Q: What does WC give for a neutral Li-on-Ti antisite in 3R-LiTiS2 in R-3m (52-atom cell, from the pure elements) (remark: doubtful: it includes the strain energy of another functional's geometry)?
A: The formation energy is 0.86 eV.

Task: estimate the optB88-vdW result for a neutral missing Ru atom in Sc₃Ru₂Ir in P4/mmm, tetragonal (relative to the pure elements, supercell of 24 atoms) (remark: doubtful: it includes the strain energy of another functional's geometry).
Answer: formation energy 1.16 eV

Q: What does PBEsol give for a neutral Ru-on-Hf antisite (site 2 of 3) in Hf5TaRu6 in Immm (24-atom cell, from the pure elements)?
A: The formation energy is 2.58 eV.

Q: What does MACE-MPA-0 (machine-learned potential) give for a neutral Ca-on-La antisite in CaLaCo4 in F-43m (24-atom cell, from the pure elements)?
A: The formation energy is 0.37 eV.

Q: What does r2SCAN+D3(BJ) give for neutral antisite S on the Te sublattice (next to 1 S, 3 Sb and 2 Te) in InSb₃S₂Te₄ in P1, triclinic (relative to the pure elements, supercell of 30 atoms)?
A: The formation energy is -0.23 eV.

Task: estimate the PET-OMAD-S (machine-learned potential) result for a neutral missing Al atom (site 1 of 2) in Ti₂TaRu₆Al₃ in P3̄m1, trigonal (relative to the pure elements, supercell of 36 atoms).
Answer: formation energy 5.05 eV

Task: estimate the HSE06 result for neutral antisite Ga on the Al sublattice in ScTiCu₄GaAl in P4/mmm, tetragonal (relative to the pure elements, supercell of 32 atoms) (remark: doubtful: it includes the strain energy of another functional's geometry).
Answer: formation energy 0.12 eV

Task: estimate the PBEsol result for a neutral missing Si atom (next to 4 Mo, 1 Nb and 5 Si) in NbMo₂Si₆ in C222, orthorhombic (relative to the pure elements, supercell of 36 atoms).
Answer: formation energy 2.23 eV

Task: estimate the SevenNet-0 (machine-learned potential) result for a neutral Gd self-interstitial in GdSiO in C2/m, monoclinic (relative to the pure elements, supercell of 24 atoms).
Answer: formation energy 1.22 eV

Task: estimate the vdW-DF result for neutral H in an interstitial position in Cu₂MnGeS₄ in Pmn2₁, orthorhombic (relative to the pure elements, supercell of 32 atoms) (remark: doubtful: it includes the strain energy of another functional's geometry).
Answer: formation energy 0.82 eV

Task: estimate the MACE-MPA-0 (machine-learned potential) result for a neutral missing O atom in terlinguaite (Hg₂OCl) (relative to the pure elements, supercell of 32 atoms).
Answer: formation energy 1.48 eV

Q: What does OFR2 give for neutral H in an interstitial position in La₄Ag₂O in I4/mmm, tetragonal (relative to the pure elements, supercell of 35 atoms) (remark: doubtful: it includes the strain energy of another functional's geometry)?
A: The formation energy is -0.64 eV.

Task: estimate the r2SCAN+D3(BJ) result for a neutral Xe interstitial in I in P2/c (32-atom cell, from the pure elements) (remark: doubtful: it includes the strain energy of another functional's geometry).
Answer: formation energy 1.90 eV

Q: What does r2SCAN+SOC give for a neutral missing Sn atom in Zr₆Sn₂O in P4/mnc, tetragonal (relative to the pure elements, supercell of 36 atoms)?
A: The formation energy is 4.07 eV.

Task: estimate the PBEsol result for a neutral O self-interstitial in Rb₂Zn₂OS₂ in C2/m, monoclinic (relative to the pure elements, supercell of 28 atoms).
Answer: formation energy -0.69 eV

Task: estimate the r²SCAN result for a neutral missing Sn atom (site 1 of 3) in Sr₂AuCu₃Sn₄ in P4̄m2, tetragonal (relative to the pure elements, supercell of 30 atoms).
Answer: formation energy 1.18 eV

Q: What does r²SCAN give for a neutral missing Ti atom (site 2 of 3) in Ti₄Pt₃ in R3̄, rhombohedral (Ti-rich case, periodic cell with 28 atoms)?
A: The formation energy is 1.53 eV.

Task: estimate the HSE06 result for neutral H in an interstitial position in Zr₃NbC₄ in Cmmm, orthorhombic (relative to the pure elements, supercell of 32 atoms) (remark: doubtful: it includes the strain energy of another functional's geometry).
Answer: formation energy 1.03 eV

Q: What does vdW-DF-C09 give for a neutral F vacancy (site 3 of 3) in Cs3YF6 in P-1 (30-atom cell, from the pure elements) (remark: doubtful: it includes the strain energy of another functional's geometry)?
A: The formation energy is 6.69 eV.

Task: estimate the BEEF-vdW result for a neutral Ga interstitial in MgZn6Ga2 in Immm (27-atom cell, from the pure elements) (remark: doubtful: it includes the strain energy of another functional's geometry).
Answer: formation energy 1.25 eV

Q: What does PET-OMAD-S (machine-learned potential) give for a neutral missing vanadium atom (site 1 of 5) in V₁₁Ir in C2/m, monoclinic (V-rich case, periodic cell with 24 atoms)?
A: The formation energy is 2.38 eV.

Q: What does PBEsol+D3(BJ) give for a neutral Zn vacancy (site 3 of 3) in MgZn5O6 in P2 (24-atom cell, from the pure elements) (remark: doubtful: it includes the strain energy of another functional's geometry)?
A: The formation energy is 6.17 eV.

Task: estimate the PET-OMAD-S (machine-learned potential) result for a neutral Ge-on-Zn antisite (8-fold site) in Ru4Zn2SnGe in P4/mmm (32-atom cell, from the pure elements).
Answer: formation energy -0.92 eV

Task: estimate the r²SCAN result for a neutral Zn vacancy (4-fold site) in Sr2Pd2Zn3 in C2/m (28-atom cell, from the pure elements).
Answer: formation energy 1.50 eV